When As (Cmce) is measured, the density is 5.577 g/cm³ (arsenolamprite, X-ray density). When As (R-3m) is measured, the cohesive energy is 302.5 kJ/mol (enthalpy of atomisation). According to r2SCAN+rVV10, orthorhombic As has a mass per unit volume of 5.29 g/cc, an energy relative to competing phases of -2 meV/atom, a cohesive energy per atom of 3.06 eV atom⁻¹ and an electronic DOS g(EF) of 0.01 per eV per atom. At the r2SCAN+rVV10 level, ZnAl4As4Se [R3m] shows a mass per unit volume of 4.04 g/cc, an energy relative to competing phases of 3 meV/atom and a cohesive energy per atom of 3.81 eV atom⁻¹. At the r2SCAN+rVV10 level, Pt2TiSiS6 [Pm] shows a net magnetic moment μ of 0.00 μB/atom. At the r2SCAN level, MnFeSn [Pnma] shows a maximum local moment m_max of 3.70 μ_B, a saturation magnetic polarisation Js of 1.53 T, a magnitude of the spin polarisation P at the Fermi energy of 28 % and a ferromagnetic stabilization energy relative to the lowest competing magnetic order of 86.6 meV per magnetic atom. According to HSE06, Co2Fe2VO6(PO4) [C2] has a mean AM spin splitting at the HSE06 level of 0.089 eV. According to r2SCAN+rVV10, GeTaWS7 [P1] has a volume per atom of 22.1 Å3/atom. According to r2SCAN, HoIr3B [Pm-3m] has a mass per unit volume of 17.04 g/cc and an electronic DOS g(EF) of 0.46 per eV per atom. According to r2SCAN+rVV10, RuO3 [Cmcm] has a maximum local moment m_max of 0.50 μ_B, a saturation magnetic polarisation Js of 0.00 T, a magnitude of the spin polarisation P at the Fermi energy of 0.00 % and a ferromagnetic stabilization energy relative to the lowest competing magnetic order of -28 meV per magnetic atom. At the r2SCAN+rVV10 level, Mn3InGaAs4 [P3m1] shows a net magnetic moment μ of 1.21 μB/atom. At the r2SCAN level, LaFe2SbO6 [Cmc21] shows a formation energy per atom of -2.11 eV atom⁻¹. According to r2SCAN, LaY2RhAl3Si2 [Amm2] has a net magnetic moment μ of 0.00 μB/atom. According to spin-polarised G0W0@HSE06, Cu2MnSnO4 [C2/m] (start: HSE06) has a HSE06+G0W0 offset of the lowest empty d level above the conduction band minimum of 2.68 eV. In the lab, Al2SiO5 (phase not stated) shows a bulk modulus of 156 GPa. At the r2SCAN, Reuss's bound at 300 K level, Al2SiO5 [Pmmn] shows a r2SCAN Reuss-averaged bulk modulus at 300 K of 163.4 GPa. At the r2SCAN level, Y3ScSi3 [P63/mcm] shows a formation energy per atom of -0.67 eV atom⁻¹. At the r2SCAN level, Ga3ZrO6 [Pc] shows a net magnetic moment μ of 0.00 μB/atom. At the r2SCAN+rVV10 level, InZr3F13 [R-3m] shows a volume per atom of 16.2 Å3/atom. According to r2SCAN, ZnPtO2 [R-3m] has a mass per unit volume of 10.71 g/cc, an energy relative to competing phases of 153 meV/atom, a cohesive energy per atom of 4.14 eV atom⁻¹ and an electronic DOS g(EF) of 0.67 per eV per atom. At the r2SCAN level, Mn4Si2B (101) [I4/mmm] shows a specific surface energy of 1.30 J/m2. According to r2SCAN, Mn7Cu2Ga3 [Immm] has a mass per unit volume of 7.03 g/cc, an energy relative to competing phases of 46 meV/atom, a cohesive energy per atom of 3.38 eV atom⁻¹ and an electronic DOS g(EF) of 0.48 per eV per atom. According to r2SCAN+rVV10, TaCo2As3 [Pnma] has a formation energy per atom of -0.20 eV atom⁻¹. According to r2SCAN+DMFT at 600 K with a fixed double counting, paramagnetic, Mg3NiTi5N9 [C2/m] (double counting: fixed, bands: r2scan, kelvin: 600) has a calculated paramagnetic-phase band gap from dynamical mean-field theory of 0.0 eV, a maximum single-axis long-lived local moment of the paramagnetic phase from DMFT of 0.58 μ_B and a maximum instantaneous local moment along a single axis (DMFT) of 1.35 μ_B. At the r2SCAN+rVV10 level, GeSi2Se6 [P-4n2] shows a mass per unit volume of 4.28 g/cc, an energy relative to competing phases of 24 meV/atom and a cohesive energy per atom of 3.74 eV atom⁻¹. At the r2SCAN+rVV10 level, Pt2TeSe4 [C2/m] (no spin) shows a volume per atom of 22.7 Å3/atom. According to HSE06, MgHgSe2 [Pmn21] has a calculated energy band gap of 1.32 eV.